{"compound": "oxygen vacancy with incorporated sulfur near the interface between amorphous HfO₂ and the amorphous In₃GaZn₂O₈ beneath it", "system": "0.1 Å into the a-HfO₂ from interface 1", "method": "hybrid DFT (HSE06)", "remark": "one site in one model; shallow levels aren't counted; the defect moves or rebonds away from this site; includes a wider rearrangement of the stack; a more oxidized form may be more stable; its depth differs with its charge", "stable charge state at the a-In₃GaZn₂O₈ VBM [e]": 6}